Task: estimate the r2SCAN with independent particles and HSE06's gap, where absorption reaches 1 per μm result for Ga1 La1 O1 S2 in Pbcm, orthorhombic (remark: 0.40 eV above the gap).
Answer: photon energy at α = 1 × 10⁴ cm⁻¹ 3.44 eV